DFT results

Q: What does r2SCAN + spin-orbit coupling give for Ga$_{2}$Mn$_{4}$CN in P$\bar{3}$m1?
A: The magnetic anisotropy constant is -0.029 MJ/m³ and the magnetic anisotropy energy is -0.0042 meV per magnetic atom.

Q: What does r2SCAN + spin-orbit coupling give for Pt$_{3}$FeTi in C2/c?
A: The magnetic anisotropy constant is 0.83 MJ/m³, the magnetic anisotropy energy is 0.38 meV per magnetic atom, the magnetic anisotropy field is 3.9 T, the magnetic hardness parameter is 1.93 and the bound on the energy product is 55 kJ/m³.